Computed values

MoO3-II in P21/m, O vacancy, site 2e at 0.6 0.25 0.18 by r²SCAN+rVV10 with HSE06 band edges (remark: further charges may be stable) → (+2/+1) level relative to the valence band maximum 2.04 eV, (+2/+1) level's depth below the conduction band minimum 1.24 eV
MgZrIrIn in F-43m, Sn replacing In (SnIn) by r²SCAN with HSE06 band edges → (+1/0) level relative to the valence band maximum 1.09 eV, (+1/0) level's depth below the conduction band minimum 0.01 eV
In2Se3 in Cc, N on Se's site, site 4a at 0.14 0.27 0.9 by r²SCAN+rVV10 with HSE06 band edges (remark: further charges may be stable) → (0/-1) level relative to the valence band maximum 0.38 eV, (0/-1) level's depth below the conduction band minimum 1.10 eV
3R-MoSeS in R3m, Cr replacing Mo (CrMo) by r²SCAN+rVV10 with HSE06 band edges → (0/-1) level relative to the valence band maximum 0.80 eV, (0/-1) level's depth below the conduction band minimum 0.57 eV, (-1/-2) level relative to the valence band maximum 1.29 eV, (-1/-2) level's depth below the conduction band minimum 0.08 eV